Simulation summary

According to hybrid DFT (HSE06), InCdLiSe₃ (space group Cm) (+2% equibiaxial strain in (010)) has an a-axis lattice constant of 14.39 angstrom, a lattice parameter b of 4.182 angstrom, a c-axis length of 6.147 angstrom, a ρ of 4.673 g/cm^3, a ⟨d_NN⟩ of 2.586 angstrom and a distance from cadmium to the closest atom in its first coordination shell of 2.638 angstrom.
At the DFT (LDA) level, TaNaI₆ (space group C2/m) (+1% equibiaxial strain in (010)) shows a computed electronic band gap of 0.96 eV.
At the HSE06@PBE level, a sheet of SnPbSe2 shows a computed minimum direct band gap of 2.240 eV.
According to DFT (PBEsol), Pd₄Co (space group I4/m) (spin-restricted) (remark: doubtful) has a relative energy (reference: run with ferromagnetic initial moments) of 578.5 meV per Co atom.